DFT results

formula, symmetry, case, functional, remark, Be K-edge XANES first-peak cross section (BSE) [Mb]
Be2GeSiP4, I-4, "element: Be, site: Be2", the Bethe-Salpeter equation for an X-ray absorption spectrum (on r²SCAN's bands), at one of Be's 2 sites, 4.80